ZrPbCO [P3m1, #156]
functional: DFT-LDA
remark: doubtful: the gap is so narrow that the bands may be inverted
hole mass (harmonic mean over directions): 1.932 m_e